Simulation summary

## W3Te (space group Pm-3n)
PBEsol results
average DOS within approximately ±0.2 eV of the Fermi level: 0.652 states/eV per atom
G_VRH: 75.35 GPa
modulus of elasticity (Hill average): 205.2 GPa
C11: 396.5 GPa
C12: 171.7 GPa
C44: 57.34 GPa

## monoclinic Cs1 H1 Sn1 (space group P21/m)
PBEsol+SOC results
orientationally averaged effective hole mass (harmonic average): 1.111 m0
G_VRH: 5.86 GPa
modulus of elasticity (Hill average): 15.10 GPa
Poisson's ratio ν_H in the Hill approximation: 0.289
longitudinal acoustic velocity (polycrystalline average): 2.136 km s⁻¹

## rhombohedral CdO (cadmium(II) oxide) (space group R3m)
BEEF-vdW results
formation energy: -1.1 eV/atom
experiment: CdO (Fm-3m): formation enthalpy -62.35 kcal/mol (298 K)

## tetragonal Li2 Se4 Si1 Zn1 (space group I-4)
r2SCAN50 results
calculated electronic band gap: 6.1 eV

## orthorhombic Ba1 Ga1 P1 Rh2 (space group Fmm2)
PET-OMat-S (machine-learned potential) results
ω_max(Γ) of the simulation cell: 355.3 cm-1

## W2Cu (space group Fmmm)
PET-OMAD-S (machine-learned potential) results
G_VRH: 76.24 GPa
modulus of elasticity (Hill average): 207.0 GPa
Poisson's ratio ν_H in the Hill approximation: 0.357
longitudinal acoustic velocity (polycrystalline average): 4.557 km s⁻¹
aggregate shear-wave velocity V_S: 2.146 km s⁻¹
θ_D from elastic constants: 295.4 K

## rhombohedral BSe (boron monoselenide) (space group R-3m)
rev-vdW-DF2 results
cell volume per atom: 16 Å³ per atom

## tetragonal Cu2 Pt1 Zn3 (space group P4/mmm), fixed PtAu2Zn3 cell
HSE06 results
lowest q = 0 optical phonon frequency ν_opt (minus sign if imaginary): 47.06 cm-1

## tetragonal Hf1 Ir1 Ru1 Y1 (space group I4/mmm)
HSE06 results
formation energy: -0.9 eV/atom

## B2 CoGa, +3% (111) biaxial strain, out-of-plane dimension fixed
MACE-MPA-0 (machine-learned potential) results
E_strained − E_unstrained: 25.01 meV per atom
mean in-plane normal stress in the tension-positive convention: 10.13 GPa

## hexagonal perovskite cesium vanadium trichloride
mBEEF results
remark: not the ground state
magnetic moment per atom: 0.6 μB/atom

## tetragonal Ag1 Mg1 Rb1 Te2 (space group I-4m2), fixed CsMgAgTe2 cell
LC-ωPBE results
calculated smallest direct gap: 6.769 eV

## tetragonal Ni2 Pd1 Ru1 (space group P4/mmm)
r2SCAN-L results
remark: doubtful: a missing or small moment may come from starting with too little spin, or none
cell volume per atom: 13 Å³ per atom

## orthorhombic O4 Pt1 Si1 (space group Cmmm)
MACE-MPA-0 (machine-learned potential) results
lowest q = 0 optical phonon frequency ν_opt (minus sign if imaginary): 93.98 cm-1

## monoclinic ordered Cd0.25Hg0.25Zn0.5Se (space group Cm), [100] axis strained uniaxially by +1%
HSE06 results
lattice parameter along the a axis: 15.64 Å
unit-cell parameter b: 4.168 Å
unit cell dimension c: 7.280 Å
volumetric mass density: 6.026 g/cm^3
average nearest-neighbour interatomic distance: 2.524 Å
shortest center-to-vertex distance in the Cd coordination polyhedron: 2.637 Å

## GaAl2B2N5 (space group Imm2)
PBEsol results
calculated electronic band gap: 2.6 eV

## trigonal Bi1 O6 Sb1 Sr1 (space group P312), [11-20] axis strained uniaxially by -3%
r2SCAN results
ε(0): 10

## orthorhombic Ag3 Cu2 (space group Immm), fixed Au2Ag3 cell
r2SCAN results
average nearest-neighbour interatomic distance: 2.780 Å
average distance from the Cu site to its 12 nearest neighbors: 2.893 Å

## tetragonal Co1 Ge1 Ta4 (space group I422)
PBEsol+DMFT results
maximum dynamically screened moment of a d shell in the paramagnetic state: 0.185 μ_B
largest instantaneous d-electron local moment: 1.478 μ_B
QP mass enhancement: 1.085

## monoclinic Ga1 Li1 S1 Te1 (space group Cc)
r2SCAN results
remark: without LO-TO splitting
top zone-centre optical mode: 367 cm-1

## monoclinic Au1 K1 Rb1 Sb1 (space group P21/m), fixed RbKAuAs cell
PBEsol results
remark: doubtful
one-third of the trace of the high-frequency dielectric tensor: 8.465
directionally averaged long-wavelength refractive index: 2.909

## hexagonal GaAs (gallium(III) arsenide) (space group P63/mmc)
M06-SX results
average DOS within approximately ±0.2 eV of the Fermi level: 0.280 states/eV per atom

## rhombohedral ordered Mg0.4Cd0.4Hg0.2Te (space group R3m)
PBEsol results
orientationally averaged effective hole mass (harmonic average): 0.156 m0
G_VRH: 12.95 GPa
modulus of elasticity (Hill average): 35.02 GPa
C11: 61.28 GPa
C12: 31.24 GPa

## RuNi2Al3 (space group P-3m1)
SevenNet-l3i5 (machine-learned potential) results
C44: 41.81 GPa
Poisson's ratio ν_H in the Hill approximation: 0.375
longitudinal acoustic velocity (polycrystalline average): 6.086 km s⁻¹
aggregate shear-wave velocity V_S: 2.720 km s⁻¹
θ_D from elastic constants: 393.3 K